Computed values

When a substrate-free HfO<sub>2</sub> film 6 cation layers thick, cut parallel to the (001) plane of the antipolar Pbca crystal (indexed on a 10.0 × 5.2 × 5.0 Å cell, with 2 H2O taken up on each face per 52 Å² cell) is calculated with r2SCAN on r2SCAN+rVV10 geometries (remark: not checked against measurements), the relative energy (references: bulk monoclinic P21/c and free H<sub>2</sub>O, 0 K) is 257.0 meV per cation and the bulk energy of the parent phase with respect to monoclinic P21/c bulk is 44.1 meV per cation.
We ran r2SCAN on r2SCAN+rVV10 geometries on an unsupported (111) nanosheet comprising 5 cationic layers of m-ZrO<sub>2</sub> (P21/c) (with 1 H2O taken up on each face per 49 Å² cell) (remark: not checked against measurements) and found that its relative energy (references: bulk monoclinic P21/c and free H<sub>2</sub>O, 0 K) is 254.3 meV per cation.
When an unsupported (010) nanosheet comprising 6 cationic layers of m-Hf<sub>0.5</sub>Zr<sub>0.5</sub>O<sub>2</sub> (P21/c) (Hf and Zr in alternate planes, with 2 H2O taken up on each face per 27 Å² cell) is calculated with HSE06 on r2SCAN+rVV10 geometries (remark: not checked against measurements), the relative energy (references: bulk monoclinic P21/c and free H<sub>2</sub>O, 0 K) is -26.5 meV per cation.